DFT results

r2SCAN+rVV10 on rescaled rev-vdW-DF2 geometries gives Si substituting for one Co atom at a depth of 0.1 Å in Co/Si-terminated CoSi(100) (remark: the same calculation in rev-vdW-DF2 missed its lab check on pure metals; the slab may have a lower magnetic state; the clean slab may be magnetic; run without spin, though it may be magnetic) a substitution energy of Si for Co relative to solid Si and ferromagnetic bulk Co of 0.39 eV.

r²SCAN predicts that Y3ReB7 (Cmcm, #63) (at the r2SCAN equilibrium geometry, lattice constants ordered a < c < b) has an areal ballistic conductance for transport normal to the (111) plane of 0.243 ×10¹⁵ S/m².

B3LYP-D4/C-PCM gives the first intermediate in the aqueous cleavage of the Si-Si bond of SiH(SiH3)2-SiH3 (a cluster model of silicon) by water (helped by ethylenediamine) (3 further explicit waters, etchant at 1 mol/L, associative path; at this point: adduct) a d(Si–Si) for the bond to the leaving group of 2.343 Å, an interatomic distance between Si and O in the new bond of 1.889 Å and an angle between the newly formed bond and the leaving-group bond of 97 deg.

PBE0-D3(BJ)/SMD//B3LYP-D4 gives the oxidation of the Si–H bond in the silicon cluster model SiH(SiH3)2–H by aqueous H2SO5 (3 extra explicit H2O, preassociated etchant at 1 mol/L, concerted oxidation) (remark: this method missed its lab check; the change with temperature is unreliable; B3LYP-D4 and ωB97M-V disagree, so the saddle may be misplaced) a log10 of the Eyring rate constant per bond (s⁻¹) at 80 °C and 1 M preassociated etchant of -5.3 and a log10 of the Eyring rate constant per bond (s⁻¹) at 130 °C and 1 M preassociated etchant of -4.0.

ωB97M-V//ωB97X-D3(BJ) gives the gas-phase silylation Ni(tmeda)Cl2 + Si2H6 → Ni(tmeda)(SiH3)Cl + SiH3Cl (tmeda: tetramethylethylenediamine) (remark: not checked against measurements) an activation enthalpy ΔH‡ at 298 K for the singlet pathway from isolated reactants of 100.7 kJ mol⁻¹.

B2GP-PLYP-D3(BJ)//ωB97X-D3(BJ) predicts that gaseous HfCpMe2⁻ (singlet, anion of: (cyclopentadienyl)dimethylhafnium) has a S–T gap E_triplet − E_singlet (without ZPVE) of 0.40 eV.

RPBE on r2SCAN geometries predicts that dissolved Ti in CoSi2 (Fm-3m) (rich limits set by the pure elements or spontaneous vacancies, ignoring other compounds) (remark: not checked against measurements) has a Q_int (equilibrium, Co-rich, from the most stable site) of 2.94 eV and a Q_int (equilibrium, Si-rich, from the most stable site) of 2.94 eV.

PBEsol ΔSCF on r2SCAN geometries predicts that the Mg interstitial in c-silicon (charge +2, atom: Mg with 10 Si at 2.50 to 2.78 Å, part of the defect) (remark: such values missed their lab check, which had only other elements; one k-point can split like atoms by about 0.3 eV; the frozen core may make Mg's shifts 10 to 20% too large; less sure, as charge may have moved towards the hole) has a Mg 2p core-level binding energy shift relative to substitutional Mg on the Si site in charge state -2 of 3.64 eV.

r2SCAN+rVV10 gives the reaction Hf(NMe2)4 → C8H23HfN4* + H* (by C-H scission; Hf(NMe2)4 = tetrakis(dimethylamido)hafnium) at a full inhibitor layer of aniline (bound by aniline → C6H6N* + ½ H2; 2.6 per nm²), less one molecule per cell, on clean Mo(110) surface (supercell area of 1.54 nm²) a C–H distance between the reacting atoms in the transition state of 1.51 Å, a H–Mo distance between the reacting atoms in the transition state of 1.91 Å and a C–Mo distance between the reacting atoms in the transition state of 2.61 Å.

rev-vdW-DF2 gives Ir(PF3) adspecies on the Si-terminated (011) surface of IrSi (cell axes b < a < c) (remark: this method missed its lab check) a reaction energy to form it from solid iridium and gaseous HF, PH3 and H2 of -2.41 eV.

scalar-relativistic r2SCAN predicts that the Ca + Pt system (two neutral atoms in free space) (classical trajectories on the repulsive branch of the lowest potential curve found, Ca impinging on stationary Pt, laboratory impact energy) (remark: not checked against measurements) has a nuclear stopping cross-section εn at an incident energy of 121 eV of 142 eV Å², a nuclear stopping cross-section εn at an incident energy of 362 eV of 275 eV Å², a nuclear stopping cross-section εn at an incident energy of 1205 eV of 518 eV Å² and a nuclear stopping cross-section εn at an incident energy of 3616 eV of 820 eV Å².

PBEsol ΔSCF on r2SCAN+rVV10 geometries gives an Al atom (in AlCl2; bonded to 2 Cl, and to 3 Ir of the surface) of the adsorbed product of the step AlCl3 → AlCl2* + Cl* on clean Ir(111) surface (0.98 nm⁻² coverage) (remark: its lab check passed, but had no case like this; its calibration, in a metal, may not carry over; the product may have lower forms) an Al 2p3/2 core-level binding energy relative to EF (calibrated against one experimental peak) of 73.02 eV.

rev-vdW-DF2 gives Cl in place of one Rh atom 4.3 Å below the Rh(111) surface (remark: this method missed its lab check on pure metals) a reaction energy for substituting Cl for Rh, consuming HCl(g) and yielding ½ H2(g) and Rh(s) of 3.44 eV.

HSE06-D3(BJ)//r2SCAN+rVV10 gives the reaction Al* + 3 F* + SiH4(g) → AlHF2(g) + SiH3F(g) at the added Al atom (originally bonded to 5 F) on defective α-AlF3(01-12) surface with one AlF3 added as an ad-unit (cell area 1.92 nm²) (remark: r2SCAN+rVV10 missed its lab check on which materials etch) a ΔE_rxn per atom removed (overall reaction) of 3.64 eV.

r2SCAN + T-matrix and Boltzmann transport predicts that a P dopant on a Hf site in m-hafnium oxide (1E20 defects/cm3 of charge +1, P relaxes away from the ideal site, no phonon scattering by carriers, direction-averaged) (remark: this method missed its lab check on dopants that give free carriers; the defect's scattering is probably a little low; the host's anharmonic force constants fit less well than usual) has a phonon thermal conductivity at 300 K with defect-induced force-constant changes but no mass difference of 8.61 W/m-K.

PBE0-D3(BJ)//ωB97X-D3(BJ) gives gaseous FeBr(CO)2 (name: bromodicarbonyliron) (remark: a ground state's spin is unsure) an electronic energy difference E(doublet) − E(quartet) of 0.38 eV.